Calculations on CuI, doped with 10^17 cm⁻³ Zn, grown at 200 °C with anion share 0.77 with VASP (PBEsol with hybrid band edges) yield a log10 hole carrier concentration (cm-3) of 18.66 and an acceptor depth of 0.150 eV.

Calculations on a crystal of GaAs with zinc doping of 10^20.7 per cm³, thermally annealed at 475 °C following 1000 °C growth at anion share 0.7 under hydrogen at 10^−1 bar with our DFT code (r2SCAN) yield a log10 hole carrier concentration (cm-3) of 20.70 and a log10 concentration at the solubility limit (at./cm³) of 20.83.

Calculations on InSe, doped with 10^16.2 cm⁻³ Zn, grown at 370 °C with anion share 1 with our DFT code (r2SCAN) yield a log10 hole carrier concentration (cm-3) of 16.16, an acceptor depth of 0.0880 eV and a supersaturation of the dopant of 0.112 eV.

Calculations on a crystal of GaSb with zinc doping of 10^20.1 per cm³, thermally annealed at 400 °C following 400 °C growth at anion share 0.8 under hydrogen at 10^−1 bar with VASP (PBEsol with hybrid band edges) yield a log10 hole carrier concentration (cm-3) of 20.10, a log10 of the compensating charge density in cm⁻³ of 15.77, a log10 concentration at the solubility limit (at./cm³) of 20.12 and a supersaturation of the dopant of -0.00854 eV.

Calculations on as-grown diamond (C) with 10^19 cm⁻³ B doping (growth temperature 1700 °C) with VASP (PBEsol) yield a log10 hole carrier concentration (cm-3) of 17.73, a log10 concentration at the solubility limit (at./cm³) of 20.32 and a supersaturation of the dopant of -1.09 eV.

With our DFT code (r2SCAN), we obtain for Be-doped GaSe (10^17.5 cm⁻³) grown at 900 °C with an anion share of 1 a log10 hole carrier concentration (cm-3) of 16.73, a log10 concentration at the solubility limit (at./cm³) of 18.32 and a supersaturation of the dopant of -0.279 eV.

Calculations on AlAs with 40% GaAs, doped with 10^18.43 cm⁻³ Be, grown at 500 °C with anion share 0.8 with VASP (PBEsol) yield a log10 hole carrier concentration (cm-3) of 18.27 and a supersaturation of the dopant of -0.467 eV.

With our DFT code (r2SCAN), we obtain for SiC (polytype 4H, dopant Al, dopant concentration 10^19.35/cm³, growth temp. 1600 °C, anion share 1) a log10 hole carrier concentration (cm-3) of 18.59, a log10 of the compensating charge density in cm⁻³ of 13.11 and a supersaturation of the dopant of -0.516 eV.

Calculations on a crystal of CdTe with phosphorus doping of 10^18.5 per cm³, thermally annealed at 375 °C following 600 °C growth at anion share 0.1 under hydrogen at 10^0 bar with our DFT code (r2SCAN) yield a log10 hole carrier concentration (cm-3) of 18.31, a log10 of the compensating charge density in cm⁻³ of 15.23 and a supersaturation of the dopant of -0.288 eV.

Calculations on Be-doped GaAs (10^20.46 cm⁻³) grown at 900 °C with an anion share of 0.72 with VASP (PBEsol) yield a log10 hole carrier concentration (cm-3) of 20.46, a log10 concentration at the solubility limit (at./cm³) of 20.89 and a supersaturation of the dopant of -0.302 eV.

Calculations on boron-doped silicon with a dopant concentration of 10^18.8 cm⁻³, grown at 1200 °C under a hydrogen partial pressure of 10^0 bar with HSE (25% exact exchange in Si, 33% in Ge) defect energies with mass action yield a log10 hole carrier concentration (cm-3) of 18.80 and a supersaturation of the dopant of -0.353 eV.

Calculations on WS2, doped with 10^20 cm⁻³ Ta, grown at 900 °C with anion share 0.6 with HSE06 defect energies with mass action yield a log10 hole carrier concentration (cm-3) of 18.91 and a supersaturation of the dopant of -0.529 eV.

With our DFT code (r2SCAN), we obtain for Cu2O, doped with 10^15.1 cm⁻³ N, grown at 700 °C with anion share 1 a log10 hole carrier concentration (cm-3) of 19.39.

With VASP (PBEsol), we obtain for Ge, doped with 10^20.1 cm⁻³ Ga, grown at 650 °C a log10 hole carrier concentration (cm-3) of 20.10, an acceptor depth of 0.00790 eV and a supersaturation of the dopant of -0.497 eV.

Calculations on Be-doped GaP (10^17 cm⁻³) grown at 900 °C with an anion share of 0.6 with our DFT code (r2SCAN) yield a log10 hole carrier concentration (cm-3) of 16.98, an acceptor depth of 0.0392 eV and a supersaturation of the dopant of -1.24 eV.

With VASP (PBEsol), we obtain for Nb-doped MoSe₂ (10^20.6 cm⁻³) grown at 1100 °C with an anion share of 0.75 a log10 hole carrier concentration (cm-3) of 20.60, an acceptor depth of 0.0840 eV, a log10 concentration at the solubility limit (at./cm³) of 21.17 and a supersaturation of the dopant of -0.406 eV.

Calculations on Ge with 50% Si, doped with 10^20 cm⁻³ Ga, grown at 650 °C with our DFT code (r2SCAN) yield a log10 hole carrier concentration (cm-3) of 20.00, a log10 concentration at the solubility limit (at./cm³) of 20.42 and a supersaturation of the dopant of -0.194 eV.

Calculations on CdTe–MgTe mixed crystal with 42% MgTe and As impurities at a density of 10^20.2 cm⁻³ (growth conditions: 1000 °C, anion share 0.25) with VASP (PBEsol with hybrid band edges) yield a log10 hole carrier concentration (cm-3) of 14.67, a log10 of the compensating charge density in cm⁻³ of 20.16 and a supersaturation of the dopant of 0.503 eV.

Calculations on tantalum-doped MoS₂ containing 10 mol% WS₂, with a dopant concentration of 10^20.7 cm⁻³, after growth in 10^−4 bar of hydrogen at 900 °C and anion share 0.7 followed by annealing at 550 °C with VASP (PBEsol with hybrid band edges) (remark: hydrogen from H2 or its compound with the anion, whichever gives it the lower chemical potential) yield a log10 hole carrier concentration (cm-3) of 20.70, a log10 concentration at the solubility limit (at./cm³) of 20.56 and a supersaturation of the dopant of 0.179 eV.

Calculations on K-doped SnO (10^17.65 cm⁻³) grown at 475 °C with an anion share of 1 with VASP (PBEsol with hybrid band edges) yield a log10 hole carrier concentration (cm-3) of 17.63, an acceptor depth of 0.0606 eV, a log10 of the compensating charge density in cm⁻³ of 12.3 and a supersaturation of the dopant of -0.0102 eV.

With HSE (33% exact exchange) defect energies in mass action, we obtain for Cu-doped ZnTe (10^18.02 cm⁻³) grown at 550 °C with an anion share of 1 a log10 hole carrier concentration (cm-3) of 17.59 and a log10 of the compensating charge density in cm⁻³ of 12.25.

With HSE (33% exact exchange) defect energies in mass action, we obtain for Be-doped InP (10^16.5 cm⁻³) grown at 1000 °C with an anion share of 0.93 a log10 hole carrier concentration (cm-3) of 16.49, a log10 of the compensating charge density in cm⁻³ of 14.69 and a supersaturation of the dopant of -0.157 eV.

With our DFT code (r2SCAN), we obtain for cubic-phase BN containing 10^19.3 Be atoms/cm³ after growth at 1700 °C with anion share 1 a log10 hole carrier concentration (cm-3) of 18.70, a log10 concentration at the solubility limit (at./cm³) of 19.79 and a supersaturation of the dopant of -0.395 eV.

With our DFT code (r2SCAN), we obtain for Ge with 10% Si, doped with 10^20.3 cm⁻³ Ga, grown at 900 °C a log10 hole carrier concentration (cm-3) of 20.30, an acceptor depth of 0.0116 eV and a log10 concentration at the solubility limit (at./cm³) of 20.92.